DFT results

ZrSi3C2Ge2 in P3m1 by PBEsol → density of states N(E) averaged over approximately EF ± 0.2 eV 0.337 states/eV per atom
HfTi3N4 in Cmmm, shear strain of +0.75% between the [100] and [010] directions by LDA → density of states N(E) averaged over approximately EF ± 0.2 eV 0.390 states/eV per atom, strain energy 0.276 meV per atom, τ 1.215 GPa